Task: estimate the rev-vdW-DF2 result for OH on the methylcyclopentadienyl-modified Ir(211) slab (initial MeCp surface density 1.6 per nm²) (supercell area of 1.82 nm²).
Answer: shortest O–Ir bond length between adsorbate and surface 2.12 Å and intra-adsorbate O–H bond length 0.98 Å